Computed values

With r²SCAN, we obtain for H4LuNi (No. 63) a states at the Fermi level per eV per atom of its element (Lu 5d) of 0.32, a states at the Fermi level per eV per atom of its element (Lu 4f) of 0.001, a states at the Fermi level per eV per atom of its element (Ni 3d) of 0.33 and a states at the Fermi level per eV per atom of its element (H 1s) of 0.023.